Calculated properties

Compound; Functional; Remark; Result
lone Pt adatom on a coherently strained 2 ML Pt overlayer on Ru(0001); r2SCAN+rVV10; the added element's arrangement is assumed; "nearest Pt neighbor distance at the minimum-energy binding site 2.55 Å; height above the topmost atom of the clean surface at the most stable adsorption site 1.97 Å; atoms-in-molecules (AIM) charge at the lowest-energy site 0.00 e; adatom spin moment magnitude (Hirshfeld) at the preferred adsorption site 0.00 μB; energy cost of moving from the fcc to the hcp hollow 0.158 eV"
a single Mo adatom on Pt(100); r2SCAN+rVV10; the adatom is metastable, as it's lower once it enters or rearranges the surface; "nearest Pt neighbor distance at the minimum-energy binding site 2.44 Å; height above the topmost atom of the clean surface at the most stable adsorption site 1.45 Å; atoms-in-molecules (AIM) charge at the lowest-energy site 1.08 e; adatom spin moment magnitude (Hirshfeld) at the preferred adsorption site 1.03 μB"